Task: estimate the r2SCAN meta-GGA result for Zr-doped Ru(0001)/bcc Ta(110) coincidence interface (minimum-energy site, one solute / 0.76 nm², 6:5 surface supercell match, θ = 19.5°, Ta strains 0.2% and -1.8%) (remark: an idealized interface, with no sites tried inside the Ta).
Answer: distance from the Zr solute to the nearest Ru atom 2.66 Å, QTAIM charge of the Zr solute 1.58 e and Voronoi cell volume of the Zr solute 14.6 Å3